First-principles data

Task: estimate the HSE06 result for lutetium at the hafnium position neighboring lithium in an interstitial position in baddeleyite-type hafnia (charge +1, spin 1/2, about C1 symmetry, nucleus: Hf with 7 O at 2.04 to 2.22 Å, 2.14 Å from the atom with the most spin) (remark: the isotropic part lacks core polarization).
Answer: hafnium-177 hyperfine interaction tensor eigenvalue closest to zero -17.6 MHz, ¹⁷⁷Hf A-tensor eigenvalue of intermediate magnitude -18.8 MHz and largest-magnitude principal value of the ¹⁷⁷Hf hyperfine tensor -20.4 MHz